Pt10CdSbSi2 in I4/mmm, #139 was studied in HSE, where its E_f equals -0.63 eV per atom. Within r²SCAN, a MnAuZn2(100) slab in I-4m2, #119 (8.0 Å film) is found to have a surface energy γ of 1.25 J m-2. a Co2ZnAl3(101) slab in P4/mmm, #123 (5.5 Å film) was studied in GGA-PBEsol, where its surface energy γ equals 2.08 J m-2. Within PET-MAD-S 1.6+D3(BJ) (machine-learned potential), a CsKS(100) slab in P4/nmm, #129 (10.1 Å film) is found to have a surface energy γ of 0.35 J m-2. Within r²SCAN, neutral La_i in Fr2LaAgBr6 in Fm-3m, #225 (40-atom cell) is found to have a total magnetic moment per cell of 1 Bohr magnetons and a maximum spin magnetic moment on a single atom of 0.331 Bohr magnetons. Within PBEsol+DMFT, Mo6CoAg in Pm-3, #200 is found to have a largest screened d-shell local moment in the paramagnetic phase of 0.514 Bohr magnetons and a highest instantaneous on-site magnetic moment of the d electrons of 1.770 Bohr magnetons. Within HSE12, Zn substituting for Ga in RuPdGaAl in Pmmm (1 in 8) is found to have a density of states within about 0.4 eV of the Fermi energy of 0.134 states/eV per atom. B4P3As in Amm2 was studied in mBJ, where its calculated maximum bandgap in the neighbourhood of the Fermi energy equals 1.852 eV and its calculated electronic gap between occupied and empty levels equals 1.852 eV. Within r²SCAN, an AuCu5Sn6(11-20) slab in R-3, #148 (10.8 Å film) is found to have a density of states within about 0.2 eV of the Fermi energy of 0.405 states/eV per atom. Within GGA-PBEsol, Rb6Tl3As2P in C2, #5 is found to have an E_f of -0.24 eV per atom. Within r²SCAN, a Ta3W2Mo2(010) slab in P-1, #2 (17.9 Å film) (remark: doubtful: a label or description may not fit the structure that was computed) is found to have a surface energy γ of 3.45 J m-2. Within HLE17, the (11-20) surface of CsBiSTe in R3m (10.9 Å film) is found to have a calculated band gap of 1.58 eV.